Simulation summary

| formula | space group | system | functional | remark | substitutional energy [eV] |
|---|---|---|---|---|---|
| monoclinic Sb4O5Cl2 | P21/c | Se substitutional on Cl, 1 in 8 | HSE06 | - | 2.5 |
| tetragonal bismuth oxytelluride | I4/mmm | Ge substitutional on Te, 1 in 5 | r²SCAN+SOC | doubtful: it includes the strain energy of another functional's geometry | 1.8 |
| rhombohedral Zn3Ga5 | R-3m | Cd substitutional on Zn, 1 in 12 | MACE-MPA-0 (machine-learned potential) | - | 0.1 |
| trigonal In4Ga2N3As3 | P3m1 | Cd substitutional on In (site 4 of 4), 1 in 16 | r²SCAN+D4 | - | 0.3 |
| cubic LaRhSi | P213 | Ge substitutional on Si, 1 in 8 | MACE-MPA-0 (machine-learned potential) | - | 0.3 |
| monoclinic Y2IrSi2 | C2/m | Ag substitutional on Ir, 1 in 6 | HSE06 | doubtful: it includes the strain energy of another functional's geometry | 2.2 |
| Hg2Zn4S3Se3 | P1 | Cl substituting for S (site 2 of 3), 1 in 6 | r2SCAN | - | 0.5 |
| orthorhombic InGa4As2Sb3 | F222 | Zn substitutional on Ga (site 2 of 2), 1 in 12 | PET-MAD-S 1.6 (machine-learned potential) | - | 0.3 |
| chalcopyrite ZnGeAs2 | I-42d | Br substituting for As, 1 in 16 | PBEsol | - | 0.6 |
| orthorhombic SrRhAuGa2 | Cmme | Pd substitutional on Rh, 1 in 6 | MACE-MPA-0 (machine-learned potential) | - | -0.1 |
| Zr6AuSn | Pm-3 | Cd substituting for Sn, 1 in 4 | PET-OMat-S (machine-learned potential) | - | 1.3 |
| rhombohedral InFeB2O6 | R-3 | Pb substitutional on In, 1 in 4 | PBEsol | not the ground state | 1.9 |
| triclinic Sr3Zn3Ga | P-1 | Cu substitutional on Zn (next to 2 Zn), 1 in 12 | PET-MAD-S 1.6 (machine-learned potential) | - | 0.4 |
| hP12-WB2 | P63/mmc | Ni substituting for W, 1 in 16 | HSE06 | doubtful: it includes the strain energy of another functional's geometry | 1.1 |
| beta-KP2BiSe6 | - | Sn substitutional on Bi, 1 in 4 | r²SCAN+rVV10 | doubtful: it includes the strain energy of another functional's geometry | 0.7 |
| rhombohedral ScZr3Ru4 | R-3m | Nb substitutional on Sc, 1 in 4 | HSE06 | doubtful: it includes the strain energy of another functional's geometry | 0.8 |